Computed values

According to rev-vdW-DF2, PtW5 in No. 65 has a near-Fermi-level density of states (DOS, window half-width ≈ 0.2 eV) of 0.879 states/eV per atom.

According to r²SCAN, Ta2O5 (ditantalum pentoxide) in No. 59 ((100) biaxial strain, ε = +1.6%) has a maximum phonon frequency at Γ (simulation cell) of 969.7 cm⁻¹, an elastic strain energy of 7.813 meV atom⁻¹ and an average of the two in-plane principal stresses (tension taken as positive) of 5.425 GPa.

According to vdW-DF-C09, CoPt5 in P4/mmm has a calculated electronic band gap of 0.00 eV.

According to PBEsol+D3, ordered Sr0.5Ba0.5F2 in No. 166 has an electron effective mass m* of 0.49 m_0.

At the r²SCAN level, ordered In0.5Al0.5Ge in No. 123 shows a wavenumber of the lowest-lying optical phonon at the Brillouin zone centre (negative if imaginary) of 23.66 cm⁻¹.

At the r2SCAN+SOC level, Al2Pt2TaV in No. 115 shows a ΔE_mix vs. F-43m TaPtAl and F-43m VPtAl of 14.54 meV atom⁻¹.

According to GGA-PBEsol, AgScSeTe in No. 166 (under 1.5 GPa pressure) (remark: doubtful) has an εs of 24.8.

At the HISS level, Mg8SSeTe6 in No. 6 (+2% [010] uniaxial strain) shows a calculated smallest direct gap of 3.672 eV, an elastic strain energy of 1.550 meV atom⁻¹ and a longitudinal stress in uniaxial tension (+) or compression (−) of 0.796 GPa.